Simulation summary

* fluorinated wurtzite ZnO(10-10) with 11.9 F/nm², reaction Zn* + 2 F* + 2 HNMe2(g) → Zn vacancy + Zn(NMe2)2(g) + 2 HF(g) at a top Zn atom (originally bonded to 4 F and 1 O), 1.34 nm² supercell: ωB97M-V//r2SCAN+rVV10 (remark: r2SCAN+rVV10 missed its lab check on which materials etch; the last uptake includes an O atom's return to its site; the surface is metastable, as it has a lower form) ΔE_rxn per atom removed (overall reaction) 3.94 eV